Calculated properties

monoclinic C₁₃H₁₅Cl₄NO₄ (No. 4); r2SCAN+rVV10; effective mass of electrons: 13.00 m_0
monoclinic La₂CuFeO₆ (No. 14); r2SCAN+U; effective mass of electrons: 1.40 m_0
monoclinic KLiPbO₃ (No. 11); r²SCAN; effective mass of electrons: 0.49 m_0
NaAg2SbS4 (I-42m); r2SCAN+rVV10; effective mass of electrons: 0.26 m_0
triclinic VNCl₄ (No. 2); r2SCAN+U+rVV10; effective mass of electrons: 12.00 m_0
Ac2AgSbO6 (C2/m); r²SCAN; effective mass of electrons: 0.37 m_0
cubic SnSe₂ (tin(IV) selenide) (No. 227); r2SCAN+rVV10; effective mass of electrons: 0.34 m_0; vs measured: SnSe2 (trigonal, P-3m1): electron mass 2.9 m_e (density-of-states)
monoclinic Na₃YCr₂S₆ (No. 12); r²SCAN; effective mass of electrons: 6.20 m_0
trigonal YCu₂ScO₄ (No. 164); r²SCAN; effective mass of electrons: 1.10 m_0
orthorhombic RbPo (No. 55); r2SCAN+rVV10; effective mass of electrons: 0.64 m_0
FeOF (I41/a); r2SCAN+U; effective mass of electrons: 6.10 m_0
Cs2AgI3 (Pnma); r2SCAN+rVV10; effective mass of electrons: 0.37 m_0
cubic Ba₂BiTaO₆; r²SCAN; effective mass of electrons: 1.10 m_0
Ba3CaS4 (Cmmm); r2SCAN+rVV10; effective mass of electrons: 0.48 m_0
tetragonal RbNaCdTe₂ (No. 119); r2SCAN+rVV10; effective mass of electrons: 0.20 m_0
tetragonal BaSe₂S (No. 113); r2SCAN+rVV10; effective mass of electrons: 0.54 m_0
monoclinic La₂TcO₆ (No. 14); r²SCAN; effective mass of electrons: 2.10 m_0
Na2Tl2OBr2 (I4/mmm); r2SCAN+rVV10; effective mass of electrons: 0.55 m_0
monoclinic MnTiVSe₄ (No. 8); r²SCAN; effective mass of electrons: 1.30 m_0
triclinic Li₂C₆H₄O₈S₂·2H₂O (No. 2); r2SCAN+rVV10; effective mass of electrons: 6.60 m_0
RbCr2RhO8 (C2/m); r²SCAN; effective mass of electrons: 1.30 m_0
triclinic ZnCr₂VO₆ (No. 1); r2SCAN+U; effective mass of electrons: 5.50 m_0
trigonal YAlIrO₆ (No. 163); r²SCAN; effective mass of electrons: 2.80 m_0
Ca8Sb4H2O (I4/mmm); r²SCAN; effective mass of electrons: 0.86 m_0